[r2SCAN+rVV10] Ta2SiO7 in C2: magnetic moment = 0.00 μB per atom
[r2SCAN] Zn3PtO5 in Pmn21: volume per atom = 11.3 Å3/atom